With r²SCAN on HSE06 geometries, we obtain for the B_N–C_N pair in h-BN (at the measured lattice, charge 0, spin 1/2, about C1 symmetry, nucleus: B with 2 N at 1.43 to 1.45 Å and 1 C at 1.54 Å, 2.56 Å from the atom with the most spin) (remark: in a test radical the isotropic part was over 25% off the all-electron value) an isotropic ¹¹B hyperfine coupling constant of 12.1 MHz and a b(¹¹B) (A∥ = a + 2b) of 2.15 MHz.